Crystal  Space group  System  Functional  Remark  Result
YPdP  P63/mmc  +3% biaxial strain in the (0001) plane, other dimensions held  HSE06  doubtful: the k-mesh, or the interpolation on it, may be too coarse  density of electronic states g(E) within roughly 0.2 eV on either side of the Fermi level 0.266 states/eV per atom
tetragonal Ba1 La3 Pd1  I4mm  in the BaSr$_3$Pd lattice  r2SCAN+D3(BJ)-ATM  -  density of electronic states g(E) within roughly 0.2 eV on either side of the Fermi level 2.115 states/eV per atom
tetragonal Be1 S5 Zn4  I$\bar{4}$m2  -  BEEF-vdW  -  volume 19 A^3/atom
hexagonal Be1 Na1 P1  P$\bar{6}$m2  -  HSE06  without LO-TO splitting  ω$_{max}$(Γ) 673 cm^-1
tetragonal Ge4 Hf4 S1 Se3  I4mm  -  HSE06  -  ΔH$_f$ -1.1 eV/atom
rhombohedral Be1 Hg1 S4 Zn2  R3m  +1.5% axial strain in the [1$\bar{1}$00] direction  HSE06  -  calculated E$_g$ (direct) 2.010 eV
tetragonal Au1 Ru1 Zn1 Zr1  I$\bar{4}$m2  -  PBEsol  without LO-TO splitting  ω$_{max}$(Γ) 219 cm^-1
tetragonal Ca1 Cu1 N1  P4$_2$/mmc  -  PBEsol  -  lowest zone-center optical phonon frequency (negative if imaginary) 76.51 cm^-1; direction-averaged lattice contribution to the thermal conductivity at 300 K 10.17 W/m·K; phonon thermal conductivity perpendicular to the c-axis at 300 K 12.92 W/m·K; lattice thermal conductivity κ$_L$ along c at 300 K 4.676 W/m·K; isotopically pure lattice thermal conductivity κ$_{pure}$ at 300 K, averaged over x, y and z 10.39 W/m·K
monoclinic Pd1 Sn3 Y2  Cm  -  MACE-MPA-0 (machine-learned potential)  without LO-TO splitting  ω$_{max}$(Γ) 194 cm^-1
rhombohedral Bi1 Mg1 O3  R$\bar{3}$  +2% biaxial (10$\bar{1}$0) strain at constant perpendicular cell length  HISS  -  calculated bandgap 2.5 eV
orthorhombic barium hafnium sulfide  Cmmm  -  PET-OMat-S (machine-learned potential)  without LO-TO splitting  ω$_{max}$(Γ) 376 cm^-1
orthorhombic Mg1 Se2 Zn1  Pmc2$_1$  -  PBEsol  without LO-TO splitting  ω$_{max}$(Γ) 290 cm^-1
orthorhombic O1 S1 Si1  I2$_1$2$_1$2$_1$  -  PET-OMAD-S (machine-learned potential)  -  volume 18 A^3/atom
Ti2Ag5Au  Cmmm  -  SevenNet-l3i5 (machine-learned potential)  -  ΔH$_f$ 0.0 eV/atom
cubic Ag1 Br6 Cs2 Lu1  Fm$\bar{3}$m  -  revPBE0  -  calculated E$_g$ (direct) 5.379 eV
Lu2IClBr4  P1  on the lattice of In2IClBr4  HSE06+D3(BJ)  -  calculated bandgap 4.2 eV